DFT results

| compound | symmetry | expt. | method | bulk modulus [GPa] |
|---|---|---|---|---|
| Al6IrO12 | R-3 | - | DFT (r2SCAN) | 240 |
| Cs4IrO5 | I4 | - | DFT (r2SCAN) | 27 |
| CaZr2Rh3 | P4/mmm | - | DFT (r2SCAN) | 114 |
| Sr2Rh2Zn | Immm | - | DFT (r2SCAN) | 67 |
| ScSn3 | Pm-3m | - | DFT (r2SCAN) | 65 |
| Nb4As3 | Cmcm | - | r²SCAN+rVV10 | 177 |
| HgZnSi2P4 | I-4 | - | DFT (r2SCAN) | 89 |
| K2Zn3SiAs4 | C222 | - | DFT (r2SCAN) | 33 |
| TaV4Tc3 | Im-3m | - | DFT (r2SCAN) | 253 |
| CaSc2O4 | Fd-3m | - | DFT (r2SCAN) | 145 |
| body-centered cubic Mo | - | bulk modulus 261 GPa (bcc) | DFT (r2SCAN) | 273 |
| NaInSn2 | P212121 | - | r²SCAN+rVV10 | 37 |